DFT results

[N12-SX] CoSr₃C₃N₃ (No. 176), (0001) surface, 5.3-Å-thick slab (remark: doubtful: it includes the strain energy of another functional's geometry): surface energy γ = 0.6 J/m²
[r²SCAN+rVV10] CrNb (No. 221), (110) surface, 6.5-Å-thick slab: surface energy γ = 2.6 J/m²
[DFT-HSE06] TiZr₂Hf₂N₅ (No. 107), (110) surface, 9.0-Å-thick slab (remark: doubtful: it includes the strain energy of another functional's geometry): surface energy γ = 1.5 J/m²
[DFT-r2SCAN] PdSrP (No. 198), (001) surface, 12.7-Å-thick slab: surface energy γ = 1.0 J/m²
[DFT-PBEsol] AgGaO2 (Pna21), (100) surface, 10.9 Å film: surface energy γ = 0.9 J/m²
[DFT (LDA)] YPo (Fm-3m), (001) surface, 9.4 Å film (remark: doubtful: it includes the strain energy of another functional's geometry): surface energy γ = 0.5 J/m²
[HSE12] Au₂La₃Si₄ (No. 12), (001) surface, 8.3-Å-thick slab (remark: doubtful: it includes the strain energy of another functional's geometry): surface energy γ = 1.2 J/m²
[r²SCAN+rVV10] RbNiBr₃ (rubidium nickel tribromide) (No. 194), (11-20) surface, 10.9-Å-thick slab (remark: not the ground state; doubtful: it includes the strain energy of another functional's geometry): surface energy γ = 0.2 J/m²